Computed values

With DFT-LDA, we obtain for CuIr₇ (Fm3̄m) a near-Fermi-level density of states (DOS, window half-width ≈ 0.4 eV) of 1.221 states/eV per atom.
Calculations on Ti₄CuAl (P4/mmm) with LAK (remark: doubtful: it includes the strain energy of another functional's geometry) yield an E_f of -0.18 eV atom⁻¹.